Calculated properties

| Crystal | Space group | System | Functional | Remark | Result |
|---|---|---|---|---|---|
| lanthanum bismuth oxide La3BiO6 | R-3, #148 | holes | HSE06+SOC | - | S at carrier concentration 1e+18 cm⁻³ and T = 300 K 684 μV K⁻¹; S at carrier concentration 1e+19 cm⁻³ and T = 300 K 486 μV K⁻¹; S at carrier concentration 1e+20 cm⁻³ and T = 300 K 288 μV K⁻¹; S at carrier concentration 1e+21 cm⁻³ and T = 300 K 93 μV K⁻¹ |
| lanthanum cobalt gallium sulfide La3CoGaS7 | P63, #173 | T/K = 300 | r2SCAN meta-GGA | - | upper cut-off frequency enclosing 50% of the integrated spectral thermal conductivity κ(ω) 34 cm-1; upper cut-off frequency enclosing 90% of the integrated spectral thermal conductivity κ(ω) 75 cm-1 |
| Zn2Sn2Sb3P | C2, #5 | T/K = 300 | r2SCAN+rVV10 | - | lattice contribution to the thermal conductivity along a within one grain of size 100 nm 4.1 W m⁻¹ K⁻¹; lattice thermal conductivity along the b axis within a single 100 nm grain 4.8 W m⁻¹ K⁻¹; lattice thermal conductivity along the c axis within a single 100 nm grain 4.7 W m⁻¹ K⁻¹ |
| lanthanum iridium germanide LaIrGe3 | I4mm, #107 | holes | r2SCAN+SOC | The undoped crystal's own electrons and holes change the coefficient by 10 μV/K or more up to 10²¹ per cm³ at 300 K, up to 10²¹ at 600 K and up to 10²¹ at 900 K, and the second set's often at heavier doping and lower temperature too. Those values hang on the overlap, and on giving electrons and holes the same relaxation time. HSE06 gives these bands no gap | maximum power factor divided by relaxation time at 300 K 0.19 ×10¹⁰ W/(m K² s); maximum power factor divided by relaxation time at 600 K 0.54 ×10¹⁰ W/(m K² s); maximum power factor divided by relaxation time at 900 K 0.83 ×10¹⁰ W/(m K² s) |
| cesium terbium sulfide CsTbS2 | R-3m, #166 | conduction electrons | r2SCAN+SOC | - | S at carrier concentration 1e+18 cm⁻³ and T = 900 K -658 μV K⁻¹; S at carrier concentration 1e+19 cm⁻³ and T = 900 K -460 μV K⁻¹; S at carrier concentration 1e+20 cm⁻³ and T = 900 K -266 μV K⁻¹; S at carrier concentration 1e+21 cm⁻³ and T = 900 K -102 μV K⁻¹ |
| La2Ti2O5S2 | I4/mmm, #139 | conduction electrons | HSE06+SOC | - | S at carrier concentration 1e+18 cm⁻³ and T = 300 K -560 μV K⁻¹; S at carrier concentration 1e+19 cm⁻³ and T = 300 K -362 μV K⁻¹; S at carrier concentration 1e+20 cm⁻³ and T = 300 K -171 μV K⁻¹; S at carrier concentration 1e+21 cm⁻³ and T = 300 K -29 μV K⁻¹ |
| calcium yttrium aluminum oxide CaYAlO4 | I4mm, #107 | holes | r2SCAN+SOC | - | S at carrier concentration 1e+18 cm⁻³ and T = 600 K 676 μV K⁻¹; S at carrier concentration 1e+19 cm⁻³ and T = 600 K 478 μV K⁻¹; S at carrier concentration 1e+20 cm⁻³ and T = 600 K 282 μV K⁻¹; S at carrier concentration 1e+21 cm⁻³ and T = 600 K 121 μV K⁻¹ |
| bismuth titanium oxide Bi2TiO5 | Cmc21, #36 | T/K = 300 | r2SCAN meta-GGA | - | lattice contribution to the thermal conductivity along a within one grain of size 100 nm 1.0 W m⁻¹ K⁻¹; lattice thermal conductivity along the b axis within a single 100 nm grain 1.1 W m⁻¹ K⁻¹; lattice thermal conductivity along the c axis within a single 100 nm grain 1.4 W m⁻¹ K⁻¹ |
| MnZr(BO3)2 | R-3, #148 | T/K = 300 | r2SCAN+U | - | phononic part of the thermal conductivity 6.5 W m⁻¹ K⁻¹; κL (isotopically pure) 6.7 W m⁻¹ K⁻¹; lattice thermal conductivity including grain-boundary scattering (100 nm grains) 4.7 W m⁻¹ K⁻¹; phonon thermal diffusivity 2.6 mm²/s; CV per unit volume 2.56 MJ/(m³ K); heat-capacity-weighted anharmonic phonon linewidth as a percentage of frequency 1.7 |
| rubidium sodium beryllium oxide RbNa5Be8O11 | P-1, #2 | - | r2SCAN meta-GGA | without LO-TO splitting | top zone-centre optical mode 1083 cm-1 |
| magnesium aluminum telluride MgAl2Te4 | I-4, #82 | - | r2SCAN+rVV10 and r2SCAN | - | Fröhlich polaron coupling constant for holes 1.18; polaron binding energy for holes 42 meV; m_pol (holes) 1.9 m₀; effective LO phonon energy ħω_LO 35 meV |
| Cu3VTe3Se | R3m, #160 | - | r2SCAN meta-GGA | - | ordinary refractive index 3.124; index of refraction for c-polarized light 3.032 |
| scandium zirconium oxide Sc4Zr3O12 | P1, #1 | - | r2SCAN meta-GGA | signs depend on the cell's orientation | linear EO (Pockels) coefficient r22 0.41 pm/V; linear EO (Pockels) coefficient r32 -0.37 pm/V; linear EO (Pockels) coefficient r11 0.31 pm/V; linear EO (Pockels) coefficient r12 -0.26 pm/V; linear EO (Pockels) coefficient r33 0.18 pm/V; linear EO (Pockels) coefficient r43 -0.17 pm/V |
| AgAlGeS4 | I-4, #82 | - | r2SCAN meta-GGA | - | largest linear electro-optic coefficient 4.13 pm/V; largest EO figure of merit n³r 50.1 pm/V; maximum electro-optic figure of merit n³r/ε (ε along the field) 6.48 pm/V |
| rock-salt SrTe | Fm-3m, #225 | T/K = 300 | r2SCAN+rVV10 | - | phononic part of the thermal conductivity 11 W m⁻¹ K⁻¹; κL (isotopically pure) 12 W m⁻¹ K⁻¹; lattice thermal conductivity including grain-boundary scattering (100 nm grains) 7.5 W m⁻¹ K⁻¹; phonon thermal diffusivity 10 mm²/s; CV per unit volume 1.10 MJ/(m³ K); heat-capacity-weighted anharmonic phonon linewidth as a percentage of frequency 0.83 |
| bismuth indium telluride Bi3InTe6 | R3m, #160 | - | r2SCAN+rVV10 | - | maximum phonon frequency 155 cm-1; maximum longitudinal phonon frequency at the Gamma point 155 cm-1; mean phonon frequency 85 cm-1; equivalent Debye temperature for the first phonon frequency moment 163 K; width of the largest phonon bandgap 0 cm-1; vibrational energy at 0 K 15.8 meV atom⁻¹ |